cubic Mo in Im-3m, No. 229, freestanding 1.73-nm-thick (100)-oriented thin film, 11-layer slab by PBEsol + non-self-consistent spin-orbit coupling on rescaled r2SCAN geometries => electronic density of states at the Fermi energy, N(E_F) 0.769 states/(eV atom)
α-cristobalite SiO2(101) with 4.9 single silanols per nm², O atom (in CH3O3S; bonded to S; accepting 2 H bonds from O) of the adsorbed product of the step OH* + MeSO3H → O3SMe* + H2O, coverage 0.61 per nm² by HSE06 ΔSCF on r2SCAN+rVV10 geometries (remark: its lab check passed, but had no case like this; the product may have lower forms) => binding energy E_b of the oxygen 1s level with respect to the vacuum level of the surface without adsorbates (calibrated to one measured line) 538.38 eV, O 1s CLS relative to the substrate component 0.43 eV
wurtzite Al0.67Sc0.33N with carbon and oxygen impurities occupying 2.08% and 2.08% of the anion sublattice, respectively, zero external stress, random alloy modelled by one Al32Sc16CN46O SQS, no domain walls by DFT (r2SCAN) (remark: not checked against measurements) => elastic tensor component C11 312 GPa, elastic tensor component C12 149 GPa, elastic tensor component C13 129 GPa, elastic tensor component C33 213 GPa, elastic tensor component C44 104 GPa
one Ca atom on free-standing monolayer GaSe with one Se vacancy in the upper face by rev-vdW-DF2 on r2SCAN+rVV10 geometries (remark: the same calculation in r2SCAN+rVV10 missed its lab check; a lower state that displaces an atom of the sheet isn't counted) => E_b at the lowest-energy site, relative to the free atom (positive = bound) 2.55 eV, energy at the global minimum site vs. adatom on the pristine sheet -1.04 eV
surface site with coordination number 5 on α-AlF3(01-12), reaction AlCl* + F* + SiCl4(g) → AlCl2* + SiFCl3(g) at a top Al atom (originally bonded to 5 F), simulation cell with a 1.92 nm² cross-section parallel to the surface by ωB97M-V//r2SCAN+rVV10 (remark: not checked against measurements; a state may be metastable) => reaction energy of the ligand uptake step -0.05 eV
perovskite CaTiO3 supercell of 8 formula units with 1 Ca replaced by Ti and another 1 Ca removed, lowest-energy ordering found, stress-free Pmm2 structure by HSE06 on r2SCAN+rVV10 geometries (remark: not checked against measurements) => computed band-gap energy 3.84 eV
clean α-Al2O3(0001) surface, reaction SiMe3Cl → SiMe3* + Cl* (dissociative adsorption), cell cross-section 1.37 nm² parallel to the surface by rev-vdW-DF2//r2SCAN+rVV10 (remark: r2SCAN+rVV10 missed its lab check on barriers) => forward reaction barrier from the adsorbed state 1.22 eV, ΔE‡ measured from the infinitely separated reactants 0.22 eV, barrier for the reverse reaction 1.78 eV
gaseous MoH(CO), name: carbonylhydridomolybdenum by B2GP-PLYP-D3(BJ)//ωB97X-D3(BJ) (remark: the doublet is spin-contaminated, so the true gap may differ much) => electronic energy of the doublet state relative to the sextet state 0.50 eV
AlCl3 on the wurtzite ZnO (10-10) surface, bare, 0.75 intact molecules per nm² by r2SCAN+rVV10 => shortest interfacial Cl-Zn bond, adsorbate Cl to substrate Zn 2.35 Å, shortest interfacial Al-O bond, adsorbate Al to substrate O 1.87 Å, largest Δd(Al-Cl) on adsorption 0.270 Å
amorphous 3:2:1 indium-gallium-zinc oxide, O atom (bonded to 4 In; 3.27 Å from the defect) at an O vacancy (charge +2; the missing O was bonded to 2 In, 1 Ga and 1 Zn; nearest metals Zn at 2.5 Å, In at 2.8 Å, Ga at 2.8 Å, In at 3.3 Å and In at 3.5 Å) by LAK on r2SCAN geometries (remark: such values missed their lab check; a learned potential made the glass; includes a lasting rearrangement of the glass) => ¹⁷O quadrupolar coupling constant C_Q 2.01 MHz
O_Ti defect 4.0 Å beneath the Al-terminated (110) surface of Al3Ti, O displaced from the lattice site after relaxation by rev-vdW-DF2 (remark: this method missed its lab check on pure metals) => reaction energy for substituting O for Ti, consuming H2O(g) and releasing H2(g) and Ti(s) 1.16 eV
vacancy-compensated Ba-doped Pca2₁ HfO2, Ba on 3.12% of cation sites and vacancies on 1.56% of O sites, (001) thin film, in-plane biaxial strain -2%, one Hf31BaO63 quasirandom supercell, homogeneous ferroelectric switching with the path passing through the tetragonal polymorph by DFT (PBEsol) (remark: the same calculation in r2SCAN+rVV10 missed its lab check; the tetragonal structure is distorted; real films switch at far lower fields) => homogeneous-switching coercive field from the path's steepest slope, forward 22.8 MV/cm, intrinsic switching field from the maximum slope of the energy path, backward 10.6 MV/cm
the reaction CHNH2* → NH2* + CH* on Ni/Si-terminated NiSi(010) (axes b < a < c) by optB88-vdW//rev-vdW-DF2 (remark: not checked against measurements) => reaction energy relative to isolated adsorbed species, without coadsorbate interactions -0.54 eV
wurtzite BeO, O-site N (NO), defect charge -1, conc. 1E20 cm-3, w/o free-carrier scattering, directional avg. by r2SCAN + T-matrix and Boltzmann transport (remark: this method missed its lab check on dopants that give free carriers; the defect's scattering is probably a little low; the change in the bonds probably reaches beyond the atoms calculated) => relative reduction in κ_ph (300 K) 16 %, defect-induced thermal resistivity at 300 K 0.53 m K/kW
aqueous cleavage of the Si-P bond of SiH2(OH)-PH2 (a cluster model of phosphorus-doped silicon) by OH⁻, associative pathway, 3 additional explicit waters, etchant concentration 1 mol/L by LC-ωPBE-D3(BJ)/SMD//B3LYP-D4 (remark: this method missed its lab check) => Gibbs energy change ΔG for forming the prereaction complex from the separated reactants at 25 °C -6.8 kJ/mol, first transition-state free energy referenced to the reactants at infinite separation (silicon–oxygen bond formation, 25 °C) 50.2 kJ/mol, Gibbs free energy of the first intermediate (adduct) relative to the separated reactants at 25 °C 11.2 kJ/mol, Gibbs energy at 25 °C of the second transition state, where the silicon–phosphorus bond breaks, referenced to infinitely separated reactants 20.0 kJ/mol, ΔG(separated reactants → Int2) at 25 °C, with the bond cleaved and a new substituent on the central atom -14.1 kJ/mol, Gibbs energy ΔG of transition state 3 (hydrogen transfer step) with respect to infinitely separated reactants at 25 °C -6.8 kJ/mol
transition state of the gas-phase reaction MoO2Br2 + SiCl(OSiH3)3 → MoO(OSi(OSiH3)3)Br2Cl, singlet path; second reactant: a molecular model of a chloride; surface modeled: silica by ωB97X-D3(BJ) (remark: another of the model's groups binds in the highest saddle, which may lie too low) => r_Si–Cl (breaking bond) 2.30 Å, breaking-bond Si-Cl MBO 0.62, incipient Mo–Cl bond distance 2.49 Å, Mayer bond index for the forming Mo-Cl bond 0.67, incipient Si–O bond distance 1.91 Å, Mayer bond index for the forming Si-O bond 0.56
zinc-blende Si0.5Ge0.5, Si interstitial (Si_i), an ordered alloy, charge +2, Td symmetry, local vibrational mode: the 2nd highest of 2 found about its light atoms, mostly of atoms other than the defect's Si, 3-fold degenerate, in a phonon gap by DFT (r2SCAN) (remark: its lab check passed, but had no case like this; further local modes may be missing) => harmonic vibrational frequency shift on substituting ³⁰Si for the defect's ²⁸Si -0.5 cm⁻¹
surface step CH3C(CH)C(CH2)CH3* + O* → CH3C(C)C(CH2)CH3* + OH* on the (10-15) face of ruthenium by RPBE//rev-vdW-DF2 => E_a relative to separately adsorbed reactants 1.01 eV
amorphous 1:2:1 indium-gallium-zinc oxide, H atom (neighbours Zn at 1.68 Å (which has 3 O), In at 1.98 Å (5 O); nearest O at 2.44 and 2.72 Å) at interstitial H (charge -1; as H on metal; nearest metals Zn at 1.7 Å, In at 2.0 Å, In at 2.6 Å, Zn at 3.0 Å and Ga at 3.1 Å) by LAK on r2SCAN geometries (remark: such values missed their lab check, which had only other elements; a learned potential made the glass; usually not the lowest form at this charge) => C_Q(²H) 0.045 MHz, EFG asymmetry parameter η 0.61
tetragonal PbZr0.5Ti0.5O3(001) thin film (space group P4mm) with platinum (001) top and bottom electrodes shorted together, 17 cation planes thick, ending in PbO, ordered alloy, fcc Pt strained to fit the film, abrupt single-domain model, planes counted from the interface that the polarization points away from by r2SCAN+rVV10 (remark: not checked against measurements) => mean net Bader charge on the cations of cation layer 7 1.40 e, mean net Bader charge on the cations of cation layer 8 2.46 e, mean net Bader charge on the cations of cation layer 9 1.40 e, mean net Bader charge on the cations of cation layer 10 2.46 e, mean net Bader charge on the cations of cation layer 11 1.40 e, mean net Bader charge on the cations of cation layer 12 2.46 e
t-KNbO3(001) (space group P4mm) between VN(001) electrodes in short circuit, 17 cation planes thick, ending in KO, rock-salt VN strained to fit the film, abrupt single-domain model, polarity named as it started by PBEsol with a finer k-mesh on r2SCAN+rVV10 geometries (remark: the same calculation in HSE06 missed its lab check; the film lost most of its polarization as it relaxed; carriers spilled into the film in r2SCAN+rVV10, so barriers and fields reflect a pinned band edge, not the interface; rough, as the potential in the film isn't linear) => Φ_n (P pointing away from the interface) -0.49 eV, Φ_n (P pointing toward the interface) -0.54 eV, p-type SBH (polarization away from the interface) 2.00 eV, E_F − E_V at the interface that the polarisation points towards 2.04 eV
the reaction SiF2N(CH3)2* → SiFN(CH3)2* + F* on Si-terminated tetragonal MoSi2(112) by RPBE//rev-vdW-DF2 => forward activation barrier from the adsorbed reactant 0.65 eV
a-InGaZnO4 (low density, 5.24 g/cc), Ga atom (bonded to 4 O; 3.34 Å from the defect) at interstitial H (charge -1; as a hydroxyl; nearest metals Zn at 2.4 Å, In at 2.6 Å, In at 3.0 Å, Ga at 3.2 Å and Ga at 3.2 Å) by HSE06 on r2SCAN geometries (remark: such values missed their lab check; a learned potential made the glass; metals trap two of the electrons, and in HSE06 such forms are almost never as stable as charge +1; includes a lasting rearrangement of the glass; the sign means little, as η is near 1) => C_Q(⁷¹Ga) 15.5 MHz
orthorhombic SrIr2B2 in Fddd, No. 70, crystal structure from r²SCAN, cell edges a, b, c in order of increasing length by DFT (PBEsol) => ρλ along the a axis at constant λ 40.9 ×10⁻¹⁶ Ω m², (ρ₀λ)_b, constant mean free path 26.8 ×10⁻¹⁶ Ω m², (ρ₀λ)_c, constant mean free path 58.0 ×10⁻¹⁶ Ω m², ρ_0λ from the directionally averaged conductivity in the constant-mean-free-path approximation 38.0 ×10⁻¹⁶ Ω m²
gaseous Rh(CO)2⁻, anion of: dicarbonylrhodium by ωB97M-V//ωB97X-D3(BJ) => ground state multiplicity M 1
Ta in Im-3m, in shear on (123) along [11-1], other stresses relaxed by DFT (r2SCAN) => stored elastic energy under 1.4% shear deformation 0.6 meV per atom, stored elastic energy under 3.5% shear deformation 4.0 meV per atom, stored elastic energy under 7% shear deformation 16.3 meV per atom, stored elastic energy under 8.8% shear deformation 24.9 meV per atom, stored elastic energy under 9.6% shear deformation 29.7 meV per atom, stored elastic energy under 10.5% shear deformation 34.4 meV per atom
gaseous Si(iPr)F2, name: difluoro(isopropyl)silicon by ωB97M-V//ωB97X-D3(BJ) (remark: not checked against measurements) => IP_vert 8.39 eV, IP_ad 7.28 eV, VEA 1.09 eV, VDE of the anion 2.26 eV
cleavage of acac* into CH3CCHC(CH3)O* and O* on Al/Rh-terminated RhAl(110), acac: acetylacetonate by RPBE//rev-vdW-DF2 (remark: not checked against measurements) => reaction energy relative to isolated adsorbed species, without coadsorbate interactions -0.15 eV
reaction TaCl5(g) + 9/2 SiH4(g) → TaSi2(s) + 5/2 SiCl2(g) + 9 H2(g) by ωB97M-V with measured sublimation enthalpies and rev-vdW-DF2's formation energy of the solid (remark: this method missed its lab check) => ΔH_rxn(298 K) 1.14 eV
amorphous 3:1:2 indium-gallium-zinc oxide, O atom (bonded to 1 Ga and 2 Zn; 2.62 Å from the defect) at interstitial H (charge -1; as H on metal; nearest metals Zn at 1.7 Å, In at 2.0 Å, Ga at 2.9 Å, Zn at 2.9 Å and Zn at 3.2 Å) by HSE06 on r2SCAN geometries (remark: such values missed their lab check; a learned potential made the glass; usually not the lowest form at this charge) => ¹⁷O quadrupolar coupling constant C_Q 5.23 MHz
the reaction W(OH)F4* → WOF4* + H* on Si-terminated tetragonal WSi2(112) by harmonic transition-state theory on rev-vdW-DF2 (remark: this method missed its lab check on barriers) => log10 of the forward rate constant in s⁻¹ at 200 °C -0.1, log10 of the forward rate constant in s⁻¹ at 300 °C 2.3, log10 of the forward rate constant in s⁻¹ at 400 °C 3.9
adsorbate-free GaN(10-10), etch step (*N)2(*NCl)GaCl → the surface without it + GaCl(g) (GaCl leaving; once the site has reacted with 1 Cl2), computational cell spanning 0.99 nm² in the surface plane by r2SCAN+rVV10 (remark: it's only for a move to another site; the saddle may be that of another motion; so low a frequency is only rough) => lower bound on the imaginary frequency of the transition state 13 cm⁻¹